At the BLYP level, La3YBi3Sb [Amm2] (remark: doubtful: it includes the strain energy of another functional's geometry) shows an energy of mixing from La3YSb4 and La3YBi4 in the Cmmm structure of 2.658 meV/atom.